SrPt2Cd4 in P42/mnm by r2SCAN meta-GGA -> elastic constant (C11) 100 GPa, elastic constant (C12) 60.1 GPa, elastic constant (C13) 72.7 GPa, elastic constant (C33) 126 GPa, elastic constant (C44) 27.5 GPa, elastic constant (C66) 25.6 GPa
PrB₂O₄Cl in P1̄ by r2SCAN meta-GGA -> elastic constant (C45) 3.5 GPa, elastic constant (C46) 1.7 GPa, elastic constant (C56) -7.7 GPa
ZrNi4Cu in F-43m by r2SCAN meta-GGA -> elastic constant (C11) 298 GPa, elastic constant (C12) 144 GPa, elastic constant (C44) 100 GPa
Ru₂Si in Pnma by r2SCAN meta-GGA -> elastic constant (C11) 380 GPa, elastic constant (C12) 198 GPa, elastic constant (C13) 200 GPa, elastic constant (C22) 444 GPa, elastic constant (C23) 235 GPa, elastic constant (C33) 454 GPa
ScWMo4 in C2/m by r2SCAN meta-GGA -> elastic constant (C44) 83.2 GPa, elastic constant (C55) 98.4 GPa, elastic constant (C66) 84.5 GPa, elastic constant (C15) 11.4 GPa, elastic constant (C25) 9.4 GPa, elastic constant (C35) -15.7 GPa
PrRhGe₃ in I4mm by r2SCAN meta-GGA -> elastic constant (C11) 179 GPa, elastic constant (C12) 68.4 GPa, elastic constant (C13) 74.5 GPa, elastic constant (C33) 173 GPa, elastic constant (C44) 45.5 GPa, elastic constant (C66) 47.6 GPa
karrooite (MgTi₂O₅) in Cmcm by r2SCAN meta-GGA -> elastic constant (C44) 82.4 GPa, elastic constant (C55) 90.5 GPa, elastic constant (C66) 55.3 GPa
VNi₂Ru in P4/mmm by r2SCAN meta-GGA -> elastic constant (C11) 356 GPa, elastic constant (C12) 236 GPa, elastic constant (C13) 172 GPa, elastic constant (C33) 377 GPa, elastic constant (C44) 175 GPa, elastic constant (C66) 173 GPa